First-principles data

DFT (PBEsol) predicts that pyrochlore lutetium titanate (space group Fd-3m, no. 227) (P = 6 GPa) has a static dielectric constant of 288.0.
DFT (PBEsol) gives orthorhombic Ba4AsCl5 (space group Immm, no. 71) a static dielectric constant of 10.0.
DFT (PBEsol) predicts that monoclinic HgPbSnO2Cl2 (space group Cm, no. 8) has a static dielectric constant of 28.2.
DFT (PBEsol) gives MgZn5S3Se3 (space group P3m1) (-1.2% biaxial strain in the (0001) plane) a static dielectric constant of 9.0.